Computed values

compound	symmetry	case	theory	result
ordered Ta5Ge2.5Si0.5	F222	W_Ta (4-fold site), 1 in 20	r2SCAN	average DOS within approximately ±0.4 eV of the Fermi level 0.395 states/eV per atom
(10-10)-oriented Mg4Au3In surface	R-3m	4.1 Å film	PBEsol	work function φ 3.60 eV
Mn3GaC	R-3m	Hg_Ga, 1 in 7	PET-OMat-S (machine-learned potential)	ΔE_sub 1.26 eV
ordered PtSe1.2Te0.8	P-1	-	rVV10	average DOS within approximately ±0.4 eV of the Fermi level 0.355 states/eV per atom
AgZn2AlS4	I-42m	-	PBEsol	orientationally averaged electronic relative permittivity εr,∞ 6.154; mean long-wavelength refractive index 2.481
(001)-oriented rock-salt yttrium antimonide surface	Fm-3m	18.4 Å film	HSE06	average DOS within approximately ±0.2 eV of the Fermi level 0.053 states/eV per atom
LaZrTaN3	P21/m	P_N (4-fold site), 1 in 12	AM05	average DOS within approximately ±0.4 eV of the Fermi level 0.329 states/eV per atom
defect chalcopyrite cobalt thiogallate	-	-	ωB97X	theoretical largest energy gap near the Fermi level 7.542 eV; theoretical energy gap between occupied and unoccupied states 7.542 eV; largest on-site spin moment 2.542 μB
TaW	P-1	Zr_Ta (site 3 of 4), 1 in 16	HSE06	average DOS within approximately ±0.4 eV of the Fermi level 0.605 states/eV per atom
ordered PtS0.4Se0.6Te	P3m1	-	HISS	average DOS within approximately ±0.4 eV of the Fermi level 0.206 states/eV per atom
Ba3NiO4	R-3c	Cu substituting for Ni, 1 in 4	r2SCAN+rVV10	net spin magnetic moment per cell 7 μB; largest on-site spin moment 1.397 μB
VBr2I	Cmcm	Se substituting for Br, 1 in 16	MVS	average DOS within approximately ±0.4 eV of the Fermi level 0.574 states/eV per atom; spin polarization near the Fermi level 99.50 %; net spin magnetic moment per cell 15.01 μB; largest on-site spin moment 1.890 μB